Calculated properties

According to DFT (r2SCAN), Sc6C2AsS3 (C2/m) has a nearest-neighbour Sc–C distance of 2.31 Å, a nearest-neighbour Sc–S distance of 2.54 Å and a nearest-neighbour Sc–As distance of 2.59 Å.
At the r2SCAN+U level, NaBaFeCmO6 (F-43m) shows a nearest-neighbour Fe–O distance of 1.96 Å, a closest curium–oxygen separation of 2.10 Å, a nearest-neighbour Ba–O distance of 2.87 Å and a nearest-neighbour Na–O distance of 2.87 Å.
At the r2SCAN+U+rVV10 level, CsMn2Br6 (C2/m) shows a nearest-neighbour Mn–Br distance of 2.56 Å and a nearest-neighbour Cs–Br distance of 3.55 Å.
At the DFT (r2SCAN) level, NbGa2Al (I-4m2) shows a nearest-neighbour Ga–Al distance of 2.68 Å and a nearest-neighbour Nb–Ga distance of 2.68 Å.
According to r2SCAN+rVV10, ordered PbSe0.2S0.8 (C2/m) has a nearest-neighbour Pb–S distance of 2.96 Å and a nearest-neighbour Pb–Se distance of 3.03 Å.
At the r2SCAN+rVV10 level, Tl3GdS3 (P2_1/m) shows a nearest-neighbour Gd–S distance of 2.74 Å and a nearest-neighbour Tl–S distance of 2.91 Å.
According to DFT (r2SCAN), Y2FeCuC (P4/mmm) has a nearest-neighbour Fe–C distance of 1.85 Å, a nearest-neighbour Y–C distance of 2.47 Å and a nearest-neighbour Y–Cu distance of 3.08 Å.
According to DFT (r2SCAN), MgZr3Rh2 (P4mm) has a nearest-neighbour Zr–Rh distance of 2.76 Å and a nearest-neighbour Mg–Rh distance of 2.79 Å.